Calculated properties

r2SCAN predicts that Pd solute atom at the [1$\bar{1}$0]-axis Σ11 symmetric tilt CSL boundary on the (113) plane of fcc Cu (Γ = 1/0.85 atoms/nm²) (remark: this method missed its lab check) has a minimum segregation energy over all sites, relative to a substitutional site in bulk Cu (negative if bound) of -0.13 eV.